## h-BN in P63/mmc, O on N's site next to O on N's site, at the measured lattice, charge +1, spin 1/2, about Cs symmetry, nucleus: N with 3 B at 1.43 to 1.48 Å, 2.9 Å from the atom with the most spin
r²SCAN on HSE06 geometries results
remark: in a test radical the isotropic part was over 25% off the all-electron value
¹⁴N Fermi contact hyperfine constant: 1.27 MHz
¹⁴N anisotropic hyperfine constant b (A∥ = a + 2b): 0.22 MHz

## wurtzite aluminium nitride in P6_3mc, defect pair of a Hf substitutional on Al and a Ca substitutional on Al, charge -1, spin 1/2, about C1 symmetry, nucleus: N with 4 Al at 1.87 to 1.90 Å, 3.59 Å from the atom with the most spin
r²SCAN on HSE06 geometries results
remark: in a test radical the isotropic part was over 25% off the all-electron value
¹⁴N Fermi contact hyperfine constant: 22.6 MHz
¹⁴N anisotropic hyperfine constant b (A∥ = a + 2b): 1.58 MHz

## wurtzite GaN in P63mc, Ge on Ga's site next to interstitial F, charge +1, spin 1/2, about C1 symmetry, nucleus: N with 4 Ga at 1.94 to 1.97 Å, 2.74 Å from the atom with the most spin
HSE06 hybrid DFT results
remark: this charge is never the stable one
¹⁴N Fermi contact hyperfine constant: 14.1 MHz
¹⁴N anisotropic hyperfine constant b (A∥ = a + 2b): 4.20 MHz
¹⁴N NQCC: 0.24 MHz
quadrupole asymmetry parameter: 0.33
site spin magnetisation (Voronoi-cell integration): 0.076 electrons
spin-up minus spin-down s occupation in the atom's PAW sphere: 0.006 electrons

## β-trisilicon tetranitride, Hg substitutional on Si, charge +1, spin 3/2, about C1 symmetry, nucleus: N with 2 Si at 1.71 to 1.73 Å and 1 Hg at 2.06 Å, 3.45 Å from the atom with the most spin
DD-PBE0 on HSE06 geometries results
remark: the ground state is unsure
¹⁴N Fermi contact hyperfine constant: 7.72 MHz
¹⁴N anisotropic hyperfine constant b (A∥ = a + 2b): 10.1 MHz
¹⁴N NQCC: 3.63 MHz
site spin magnetisation (Voronoi-cell integration): 0.664 electrons